Computed values

We ran HSE06 hybrid DFT on V_O near the SiO₂/Si₃N₄ interface (z = 0.2 Å into amorphous Si₃N₄, with z = 0 at interface 1) (remark: one site in one model; a metastable level; the glass itself may hold the carrier; the defect moves or rebonds away from this site; this method missed its lab check) and found that its transition level above valence band of amorphous Si3N4 (+2/+1) is 0.42 eV.